Computed values

Within DFT-HSE06, neutral Nb on the Zr site (site 1 of 2) in Zr2Ti2NbN5 [R3m] (40-atom host supercell) (remark: doubtful: the cells may differ in a second way, such as a distortion that only some of them made, so their differences needn't come from the stated change) is found to have a mean density of states in a window of roughly ±0.4 eV centred on EF of 0.306 states/eV per atom.
Within DFT-PBEsol, a sheet of ordered GaSe0.5S0.5 is found to have a direction-averaged hole mass mh (harmonic mean) of 3.203 m_0.
Within DFT (LDA), the (001) BaCu2S2 surface [Pnma] (t_film = 15.3 Å) is found to have a VBM depth below vacuum of 3.08 eV.
A neutral Se vacancy (site 2 of 2) in Sn6As2Se3S [P-1] (36-atom cell, from the pure elements) was studied in WC (remark: doubtful: it includes the strain energy of another functional's geometry), where its ΔEf equals 1.47 eV.